Simulation summary

With PW6B95-D3(BJ)//ωB97X-D3(BJ), we obtain for the reactant complex of the gas-phase protolysis IrF6 + CH3OH → Ir(CH3O)F5 + HF (quartet) (remark: not checked against measurements; strong spin-orbit coupling is left out) a H(298 K) − ΣH(free reactants, 298 K) of -14.3 kJ/mol.
Calculations on a Zn atom (bonded to 4 O at 1.94 to 2.00 Å) in amorphous InGaZnO4 (defect-free, quenched sample 8) with LAK on r2SCAN geometries (remark: such values missed their lab check; a learned potential made the glass) yield a ⁶⁷Zn quadrupole coupling C_Q (eQV_zz/h) of 17.1 MHz.
With RPBE, we obtain for Ir self-diffusion along the Σ3 (112)[1-10] symmetric tilt grain boundary in fcc Ir (remark: the same calculation in r2SCAN missed its lab check) an Ir vacancy migration energy along [1-10] of 1.47 eV, an Ir vacancy migration energy along [11-1] of 1.10 eV, an Em^SIA along [1-10] for Ir of 0.87 eV and an Em^SIA along [11-1] for Ir of 0.87 eV.
With r2SCAN+rVV10, we obtain for one HCl molecule in PSG with a 1:8 P:Si atomic ratio (modeled as Si32P4O74) (most stable site in a single supercell, center 3.06 Å from the nearest unperturbed host atom, shortest guest–host distance d(H–O) = 1.86 Å) (remark: not checked against measurements; the glass is a bond-switching model; for the intact gas, which may also react with the glass) a solution energy (relative to the free gas, negative if bound) of -0.44 eV and a ZPE correction to E_sol of 0.05 eV.
With PBE0-D3(BJ)//ωB97X-D3(BJ), we obtain for gaseous CHClBr (name: bromochloromethyl radical) an adiabatic ionisation energy of 8.22 eV.
Calculations on the O⁺ + Rh + 2e⁻ channel in the electron ionization of gas-phase RhO with CCSD(T)//ωB97X-D3(BJ) (remark: not checked against measurements; some of this molecule's thresholds have a large triples correction; a ground state's spin is unsure; an atom's spin-orbit lowering may be too small) yield a thermodynamic energy threshold E_thr at 0 K of 17.62 eV.
With ωB97M-V/SMD//B3LYP-D4, we obtain for Si–Si bond scission by OH⁻ in water for the silicon model cluster Si(OH)3–SiH3 (2 extra explicit H2O, [etchant] = 1 M, associative pathway) (remark: this method missed its lab check; the change with temperature is unreliable) a ΔG‡(80 °C, largest rise from reactants or any earlier minimum) of 47.1 kJ/mol and a log10(k_Eyring/s⁻¹) per bond at 80 °C with 1 mol/L etchant of 5.9.
With B2GP-PLYP-D3(BJ)//ωB97X-D3(BJ), we obtain for the gas-phase ion-pair formation e⁻ + BMeF2 → BMeF⁺ + F⁻ + e⁻ (remark: not checked against measurements) a thermodynamic energy threshold E_thr at 0 K of 10.88 eV.